When a Ta atom (in H7N3Ta; bonded to 3 N, and to 2 N of the surface) of the adsorbed product of the step N-H* + N-Ta(NH2)4* → (N)2Ta(NH2)3* + NH3 (earlier: TaCl5 binds at N-H and loses Cl as HCl, then NH3 replaces the grafted group's Cl with NH2, releasing HCl (four times)) on AlN(10-10), with one NH2 on each top Al and one H on each top N (coverage 1.08 per nm²) is calculated with PBEsol ΔSCF on r²SCAN+rVV10 geometries (remark: its lab check passed, but had no case like this; one NH2 had gained or lost an atom beforehand, which the equation doesn't show; its calibration, in a metal, may not carry over; the product may have lower forms; less sure for a transition metal in a compound), the E_B(Ta 4f7/2) (adsorbate-free surface E_vac = 0, calibrated to one experimental line) is 27.93 eV.
We ran HSE06 hybrid DFT on self-trapped holes (a peroxide at charge +2) in amorphous In-Ga-Zn oxide (In:Ga:Zn = 2:3:1) (mean over sites at the top of the valence band) (remark: a learned potential made the glass; not checked against measurements, and a related check on crystals missed) and found that its transition level ε(2+/0) measured from the VBM is 0.98 eV.
When the reaction SiHF3* → SiF3* + H* on Si-terminated HfSi(210) (axes b < c < a) is calculated with optB88-vdW//rev-vdW-DF2 (remark: the same calculation in rev-vdW-DF2 missed its lab check), the activation energy (E_a) relative to the adsorbed reactant state is 0.14 eV and the E_a,app (from the gas-phase reactant) is -0.89 eV.
When chlorine substituting for oxygen adjacent to nitrogen substituting for oxygen in monoclinic ZrO2 (charge -1, spin 1/2, on the O site with 4 Zr at a mean 2.21 Å and the O site with 3 Zr at a mean 2.09 Å, about C1 symmetry, nucleus: Zr with 7 O at 2.06 to 2.30 Å, 5.56 Å from the atom with the most spin) is calculated with HSE06 hybrid DFT (remark: hardly checked against measurements for such a metal; much of the isotropic part may be the PAW potential's error; the isotropic part is numerically unsure by about 3 MHz; the orbital term is left out, and may be large; the isotropic part lacks core polarization), the ⁹¹Zr isotropic hyperfine coupling constant is -5.34 MHz.
We ran rev-vdW-DF2 on the band of the umbrella of CH3 bonded to N (mixed with the antisymmetric deformation of CH3 bonded to N; 6 modes per cell) at the reacting site after the step Si-H* + Hf(NMe2)4 → Si-Hf(NMe2)3* + HNMe2 on 4H-SiC(0001) surface with each topmost Si atom terminated by one H (1.0 nm² cell) (remark: not checked against measurements; the product may have lower forms) and found that its infrared intensity per cell for polarization perpendicular to the surface is 0.0 km/mol.
We ran LAK on r²SCAN geometries on a Ga atom (bonded to 4 O; 3.90 Å from the defect) at interstitial H (charge -1; as H on metal; nearest metals Ga at 1.6 Å, Zn at 2.1 Å, Zn at 2.8 Å, Ga at 2.9 Å and Zn at 3.5 Å) in amorphous Ga-Zn oxide (Ga:Zn = 2:1) (remark: such values missed their lab check; a learned potential made the glass; usually not the lowest form at this charge; includes a lasting rearrangement of the glass) and found that its nuclear quadrupole coupling constant C_Q of ⁷¹Ga is 33.5 MHz.
When the aqueous conversion of [MoO2(C6H4O2)(C6H5O2)(H2O)]⁻ (distorted octahedral, singlet, ligand bound by 3 phenolic O, protonated at phenolic O) to [MoO(C6H4O2)2(OH)]⁻ (octahedral, singlet, ligand bound by 4 phenolic O) (balanced by liquid water; ligand, in any protonation state: catecholate) is calculated with PBE0-D3(BJ)/SMD//B3LYP-D4 with no outer waters (remark: not checked against measurements), the ΔG⦵ at 25 °C is 4.1 kJ mol⁻¹.
When molybdenum substituting for gallium in beta-Ga2O3 (on the Ga site with 6 O neighbours at a mean 2.00 Å, net spin 1 μB at charge +2 and 2 μB at charge +1) is calculated with r2SCAN meta-GGA (remark: such values missed their lab check), the energy released on relaxing charge state +2 from the equilibrium geometry of charge state +1 to its own is 0.90 eV, the S (q = +2, from the q = +1 geometry) is 18, the effective mode energy in charge state +2, one-dimensional +2/+1 configuration coordinate is 43 meV, the energy released on relaxing charge state +1 from the equilibrium geometry of charge state +2 to its own is 0.92 eV, the S (q = +1, from the q = +2 geometry) is 18 and the effective mode energy in charge state +1, one-dimensional +2/+1 configuration coordinate is 43 meV.
We ran HSE06 on r²SCAN geometries on an O atom (bonded to 2 In and 1 Ga; 3.34 Å from the defect) (the higher in coupling of 2 such) at an O vacancy with one H 3.4 Å away (charge -1; as H on metal; the missing O was bonded to 3 In and 1 Ga; the metals nearest to the vacant site are In at 1.5 Å, In at 2.0 Å, Ga at 2.2 Å, In at 3.3 Å and Ga at 3.6 Å) in amorphous indium-gallium oxide (1:1 In:Ga) (remark: such values missed their lab check; a learned potential made the glass; metals trap two of the electrons, and in HSE06 such forms are almost never as stable as charge +1) and found that its ¹⁷O NMR quadrupolar coupling parameter C_Q is 5.55 MHz.
We ran r²SCAN+rVV10 on the band of the N-H stretch of hydrogen-bonded NH bonded to two Si (one mode per cell) at the reacting site after the step N-H* + HfI4 → N-HfI3* + HI on β-Si3N4(0001) (NH2: 6.0 nm⁻², NH: 6.0 nm⁻²) (1.5 nm² cell) (remark: the product may have lower forms) and found that its d_avg of the bonds involved in the stretching mode is 1.034 angstrom, its k_∥ (Cartesian, interatomic, along the bond) is 32.2 eV/Å² and its hydrogen-bonded H···N separation is 1.85 angstrom.
We ran r2SCAN meta-GGA on BP (F-43m) with Ge on 6.25% of the B sites (2.7×10²¹ cm⁻³) (periodic array of neutral dopants, at the undoped r2SCAN lattice, site symmetry -43m) (remark: not checked against measurements) and found that its mean NN distance d_NN of Ge is 2.214 angstrom, its displacement of the Ge atom from its ideal lattice site is 0.00 angstrom and its average first-nearest-neighbor (1NN) distance at the host site prior to substitution is 1.964 angstrom.
We ran RPBE//rev-vdW-DF2 on the reaction N2O* → NO* + N* on Mo(110) precovered with 2.9 (CH3)3CN per nm² (1.75 nm² cell) (remark: an adsorbed state may be short-lived; it may split as it lands) and found that its activation energy (E_a) relative to the adsorbed reactant state is 0.02 eV.
We ran BEEF-vdW on rev-vdW-DF2 geometries on an ordered monolayer of the carboxylic acid C13H23F3O2 (R-COOH → RCOO* + ½ H2, R = 12,12,12-trifluorododecyl) on pristine Ir(111) (4.49 molecules per nm², 2 per cell) (remark: not checked against measurements; a thicker slab probably binds a little more strongly) and found that its per-molecule reaction energy ΔE_r (from the uncoated surface and gaseous reactant, ΔE_r < 0 favorable) is -1.22 eV.
We ran HISS on N on O's site near the interface of amorphous Al2O3 on amorphous In3GaZn2O8 (2.4 Å into the amorphous In3GaZn2O8 from interface 1, at a site bonded to 2 Ga + 1 Zn) (remark: one site in one model; the glass itself may hold the carrier; the same calculation in HSE06 missed its lab check) and found that its Fermi level above the amorphous In3GaZn2O8 VBM at which charge states 0 and -1 have equal formation energy is 2.93 eV.
When sphalerite-type GaN with Li and Ti occupying 12.5% and 25% of the cation sublattice, respectively (stress-free, one quasi-random Ga30Ti12Li6N48 cell) is calculated with DFT-LDA (remark: not checked against measurements), the total energy difference with respect to the wurtzite phase is 83.0 meV per formula unit.
When an O atom (neighbours Zn at 1.94 Å (which has 4 O), Zn at 1.97 Å (4 O), Zn at 2.03 Å (4 O), Zn at 2.07 Å (5 O)) in amorphous Ga-Zn oxide (Ga:Zn = 1:5) (defect-free, quenched sample 4, 1 eV broadening, energy scale calibrated to ZnO's measured peak) is calculated with r²SCAN with a full core hole (remark: not checked against measurements; a learned potential made the glass), the maximum cross-section σ_max of the 1st of 3 O K-edge absorption peaks is 1.05 Mb, the σ_abs at O K-edge peak 2 of 3 is 1.06 Mb and the O K-edge XANES intensity at the top of peak 3 of 3 (as a cross section) is 0.39 Mb.
When a shorted capacitor of polar (Pca21) Hf0.5Zr0.5O2 (001) between Mo(110) electrodes (8 cation planes thick, ordered alloy, bcc Mo strained to fit the film, abrupt single-domain model, polarization counted from cubic fluorite, with 1/2 O removed and 1/2 F added for each outermost cation at its top interface, at the bottom electrode) is calculated with RPBE on r²SCAN+rVV10 geometries (remark: the same calculation in r2SCAN+rVV10 missed its lab check; includes any change in the interface's bonding), the electron barrier change ΔΦ_n upon polarization switching (away from the electrode minus toward it) is 0.04 eV.
We ran PBE0-D3(BJ)/SMD//B3LYP-D4 with 12 explicit outer waters on the formation of [Ce(C2H4O7P2)(H2O)4]⁻ and 4 H2O from aqueous [Ce(H2O)8]³⁺ and C2H4O7P2⁴⁻ (ligand, in any protonation state: 1-hydroxyethane-1,1-diphosphonate) (remark: the same calculation in ωB97M-V/SMD missed its lab check; the method's mean absolute error on like measurements is 3.3 log units) and found that its log K for binding at 25 °C is 20.2.
When cleavage of SiH3N(CH3)2* into SiH2N(CH3)2* and H* on CsCl-structured RuSi(110) with Ru/Si termination and 7.2 preadsorbed Cl per nm² (0.97 nm² cell) is calculated with r²SCAN+rVV10//rev-vdW-DF2 (remark: the same calculation in rev-vdW-DF2 missed its lab check on clean surfaces' barriers; the surface itself rearranges; the layer rearranges into a higher form than its reference, and a lower one may exist; the barrier may be too high, as the path starts above the reactants' lowest state), the activation energy (E_a) relative to the adsorbed reactant state is 0.46 eV.
We ran HSE06 hybrid DFT on silver substituting for zirconium in PbZrO3 [No. 55] (with the pure elements as reservoirs) (remark: a hybrid suits this metal reservoir poorly; not checked against measurements) and found that its defect formation energy E^f for a mid-gap Fermi level is 9.56 eV, its most stable charge state with the Fermi level at midgap is -3 e, its energy of formation for net charge +1 with the electron chemical potential at the VBM is 13.33 eV, its energy of formation for net charge 0 with the electron chemical potential at the VBM is 13.42 eV, its energy of formation for net charge -1 with the electron chemical potential at the VBM is 13.72 eV and its energy of formation for net charge -2 with the electron chemical potential at the VBM is 14.46 eV.
We ran PBEsol on HSE06 geometries on tantalum substituting for aluminum in alpha-Al2O3 [No. 167] (charge -1, spin 3/2, about C3 symmetry, nucleus: Al with 6 O at 1.79 to 2.01 Å, 3.24 Å from the atom with the most spin, mean of 3 alike) (remark: the isotropic part lacks core polarization) and found that its isotropic ²⁷Al HFCC is 5.55 MHz and its b(²⁷Al) = (A_∥ − A_iso)/2 is 0.44 MHz.
We ran DD-PBE0 on HSE06 geometries on nitrogen substituting for oxygen adjacent to yttrium substituting for zirconium in zircon-type ZrSiO4 (charge 0, spin 1, about Cs symmetry, nucleus: O with 1 Si at 1.62 Å, 1 Zr at 2.20 Å and 1 Y at 2.27 Å, 2.7 Å from the atom with the most spin) and found that its ¹⁷O isotropic hyperfine coupling constant is -4.58 MHz, its electron–nuclear dipolar coupling constant T for ¹⁷O (A∥ = A_iso + 2T) is -1.54 MHz, its ¹⁷O quadrupolar coupling constant C_Q is -2.96 MHz and its spin density integrated over the atom's Voronoi cell is 0.018 electrons.
When an I atom (bonded to 3 Cu of the surface; one of 3 alike) of reacted InI3 (split into In (on Cu) and 3 × I (on Cu)) on pristine Cu(111) (coverage 1.14 per nm²) is calculated with PBEsol ΔSCF on r²SCAN+rVV10 geometries (remark: not checked against measurements; other products may be lower), the I 3d5/2 binding energy shift relative to I bonded to In in gas-phase InI3 (work function of the adsorbate-free surface added) is -1.95 eV.
We ran HSE06-D3(BJ)//r²SCAN+rVV10 on the reaction O-SiMe2(OMe)* + H2O → O-SiMe2(OH)* + MeOH (co-reactant's ligand exchange; following O-H* + SiMe2(OMe)2 → O-SiMe2(OMe)* + MeOH; the grafted Si is bonded to one O of the surface) on (101) surface of α-cristobalite SiO2 with 4.9 Q³ silanols per nm² (1.63 nm² cell) (remark: not checked against measurements) and found that its E_ads before reaction (negative = bound) is -0.78 eV, its reaction energy with reactants and products at infinite separation is -0.03 eV, its reaction energy from isolated reactants to adsorbed products (before desorption) is -0.85 eV and its energy of desorption of the volatile reaction product is 0.82 eV.